Calculated properties

| Compound | System | Method | Remark | High-frequency dielectric constant perpendicular to the c axis | ε∞ parallel to c |
|---|---|---|---|---|---|
| AlN (wurtzite), Mg content 8.33% and Zr content 8.33% of cation sites | film orientation (0001), -3% biaxial strain, Al40Mg4Zr4N48 simulation cell, one quasi-random structure | r²SCAN+rVV10 | this method missed its lab check | 4.55 | 4.82 |
| AlN (wurtzite), Ca content 8.33% and Ta content 4.17% of cation sites | zero pressure, one Al42Ca4Ta2N48 SQS | r2SCAN meta-GGA | the same calculation in r2SCAN+rVV10 missed its lab check | 4.48 | 4.68 |
| wurtzite AlN with Sc on 8.33% of the cation sites | stress-free, one quasi-random Al44Sc4N48 cell | DFT (PBEsol) | the same calculation in r2SCAN+rVV10 missed its lab check | 4.76 | 5.01 |
| wz-ZnO with a cation-site Ca concentration of 41.7% | zero pressure, one Zn28Ca20O48 SQS | r²SCAN+rVV10 | this method missed its lab check | 3.76 | 3.74 |
| wurtzite-type AlN substituted with beryllium on 6.25% of the cation sites and compensating nitrogen vacancies on 2.08% of the nitrogen sites | zero pressure, one Al45Be3N47 SQS | DFT (PBEsol) | the same calculation in r2SCAN+rVV10 missed its lab check | 4.60 | 4.86 |
| AlN (wurtzite), Mg content 16.7% and Zr content 16.7% of cation sites | zero pressure, one Al32Mg8Zr8N48 SQS | r²SCAN+rVV10 | this method missed its lab check | 4.93 | 5.15 |
| AlN (wurtzite), Ca content 8.33% and Si content 8.33% of cation sites | film orientation (0001), -1% biaxial strain, Al40Ca4Si4N48 simulation cell, one quasi-random structure | DFT-LDA | the same calculation in r2SCAN+rVV10 missed its lab check | 4.63 | 4.85 |
| AlN (wurtzite), Ca content 4.17% and Sn content 4.17% of cation sites | zero pressure, one Al44Ca2Sn2N48 SQS | HSE06 hybrid DFT | the same calculation in r2SCAN+rVV10 missed its lab check | 4.27 | 4.44 |